PBEsol ΔSCF on HSE06 geometries gives a Si atom (bonded to 2 O at 1.66 Å, 1 C at 1.89 Å and 1 Si at 2.50 Å; 1.4 Å from the defect's centre; 1.2 Å into the amorphous SiO2 from the interface at the C face (000-1) of 4H-SiC) at an O vacancy (charge 0; 1.7 Å into the amorphous SiO2 from the interface at the C face (000-1) of 4H-SiC) in a stack of 4H-SiC with SiO2 films on its polar faces (model 3) (remark: atoms' shifts narrowly missed their lab check; one small model of the interface; the frozen core made Si's shifts 12% too large in test molecules; includes this model's interface dipole) an E_B(Si 2p) − ⟨E_B⟩(Si 2p inside defect-free 4H-SiC) of 1.21 eV, a Si 2p binding energy shift due to initial-state effects, relative to the line averaged over the 4H-SiC interior before the defect is introduced of 0.84 eV and a Si 2p CLS, final-state part (ref. mean line inside defect-free 4H-SiC) of 0.37 eV.
PBEsol ΔSCF on HSE06 geometries predicts that a Si atom (bonded to 1 O at 1.65 Å, 2 Ge at 2.39 to 2.42 Å and 1 Si at 2.48 Å; 1.3 Å from the defect's centre; 0.4 Å into the Si0.5Ge0.5 from the Si0.5Ge0.5/SiO2 interface at the channel's upper face) at an O vacancy (charge 0; 0.1 Å into the amorphous SiO2 from the Si0.5Ge0.5/SiO2 interface at the channel's upper face) in a stack of HfO2/SiO2 on strained Si0.5Ge0.5(001) lattice-matched in plane to Si (remark: atoms' shifts narrowly missed their lab check; one small model of the interface; the alloy is an ordered stand-in; the frozen core made Si's shifts 12% too large in test molecules) has a XPS binding-energy shift of Si 2p from the same atom's defect-free value of -0.58 eV, a Si 2p chemical shift due to initial-state effects, relative to the same atom in the defect-free system of -0.17 eV and a final-state (screening) contribution to the Si 2p binding energy shift relative to the same atom in the defect-free structure of -0.41 eV.
HSE06 ΔSCF predicts that a Si atom (bonded to 3 Si at 2.30 to 2.34 Å and 1 Ge at 2.37 Å; 4.1 Å from the defect's centre; 6.0 Å into the Si0.75Ge0.25 from the Si0.75Ge0.25/SiO2 interface at the channel's upper face) at C on Si's site with added H (charge -1; 3.0 Å into the Si0.75Ge0.25 from the Si0.75Ge0.25/SiO2 interface at the channel's upper face) in a stack of HfO2/SiO2 on strained Si0.75Ge0.25(001) lattice-matched in plane to Si (remark: atoms' shifts narrowly missed their lab check; one small model of the interface; the alloy is an ordered stand-in; the frozen core made Si's shifts 12% too large in test molecules) has a Si 2p binding energy shift referenced to the average in the interior of defect-free Si0.75Ge0.25 of -0.62 eV.
r2SCAN ΔSCF on HSE06 geometries predicts that a Si atom (bonded to 3 Si at 2.37 to 2.38 Å; 3.8 Å from the defect's centre; 1.7 Å into the Si0.75Ge0.25 from the interface) at a Si vacancy (charge 0; 2.0 Å into the Si0.75Ge0.25 from the interface) in a stack of SiO2 on Si0.75Ge0.25(001) strained to Si (remark: atoms' shifts narrowly missed their lab check; one small model of the interface; the alloy is an ordered stand-in; atoms move off their sites; the frozen core made Si's shifts 12% too large in test molecules) has a XPS binding-energy shift of Si 2p from the same atom's defect-free value of -0.76 eV.